First-principles data

formula, space group, system, method, result
MoSSe, "P-6m2, hexagonal", "uniaxially strained by -1.5% along [11-20], zero transverse strain", PBE+D3(BJ), mean distance to the nearest neighbour 2.455 Å; shortest distance from S to its first shell of neighbours 2.404 Å; longest distance from S to its first shell of neighbours 2.414 Å
NbVGa6, "C2/m, monoclinic", applied [100]–[010] shear of +6.75%, LDA, mean distance to the nearest neighbour 2.558 Å; shortest distance from Ga to its first shell of neighbours 2.530 Å
PtIrGeSi, Pm, on the lattice of PtNiGeSi, GGA-PBEsol, mean distance to the nearest neighbour 2.397 Å; mean distance from the Ir site to its 10 nearest neighbours 2.595 Å
Cu2InGaSe4, I-4, "+3% biaxial strain in the (001) plane, other dimensions held", GGA-PBE, mean distance to the nearest neighbour 2.522 Å; shortest distance from Se to its first shell of neighbours 2.491 Å; longest distance from Se to its first shell of neighbours 2.684 Å
tetragonal BaFe2As2, "I4/mmm, tetragonal", "uniaxially strained by +1.6% along [001], zero transverse strain", GGA-PBEsol, mean distance to the nearest neighbour 2.508 Å; shortest distance from Ba to its first shell of neighbours 3.368 Å; longest distance from Ba to its first shell of neighbours 4.343 Å
FeMoPBi, P3m1, +1.12% shear strain between [0001] and [1-100], GGA-PBEsol, mean distance to the nearest neighbour 2.409 Å; shortest distance from Mo to its first shell of neighbours 2.428 Å; longest distance from Mo to its first shell of neighbours 2.922 Å
HfZr3Se8, "R-3m, rhombohedral", applied [0001]–[1-100] shear of +3.6%, r²SCAN, mean distance to the nearest neighbour 2.677 Å; shortest distance from Hf to its first shell of neighbours 2.644 Å; longest distance from Hf to its first shell of neighbours 2.914 Å
ZnAl2O4 spinel, "Fd-3m, cubic", "uniaxially strained by -2.4% along [001], zero transverse strain", GGA-PBE, mean distance to the nearest neighbour 1.913 Å; shortest distance from Zn to its first shell of neighbours 1.956 Å; longest distance from Zn to its first shell of neighbours 1.956 Å
NbWMo2S8, "Pmm2, orthorhombic", "uniaxially strained by -3% along [100], zero transverse strain", PBE+D3(BJ), mean distance to the nearest neighbour 2.397 Å; shortest distance from Nb to its first shell of neighbours 2.422 Å; longest distance from Nb to its first shell of neighbours 2.450 Å
CaB2SnO6, "R-3, rhombohedral", "(10-10) plane strained biaxially by -1.5%, remaining dimensions unchanged", GGA-PBE, mean distance to the nearest neighbour 1.548 Å; shortest distance from Sn to its first shell of neighbours 2.072 Å; longest distance from Sn to its first shell of neighbours 2.085 Å
W2NiCuAl4, "P4/mmm, tetragonal", "(001) plane strained biaxially by +1.6%, remaining dimensions unchanged", GGA-PBEsol, mean distance to the nearest neighbour 2.706 Å; shortest distance from Ni to its first shell of neighbours 2.696 Å; longest distance from Ni to its first shell of neighbours 2.735 Å
K2Si3C, "R32, rhombohedral", at the lattice parameters of Ba2Si3C, GGA-PBE, mean distance to the nearest neighbour 2.355 Å; mean distance from the K site to its first shell of neighbours 3.704 Å